compound & space group & functional & result \\
\hline
Cs$_4$F$_2$O & Cmmm & r2SCAN+rVV10 & lowest optical phonon frequency ω$_{opt}$(Γ) 40 cm-1; highest phonon frequency at Γ with the non-analytical term correction 314 cm-1 \\
HfO$_{20}$Sn$_6$Ti$_3$ & Cmmm & DFT-r2SCAN & ρ$_{calc}$ 6.43 g/cm³; ΔE vs. competing phases 31 meV/atom; crystal binding energy relative to isolated atoms 5.67 eV per atom \\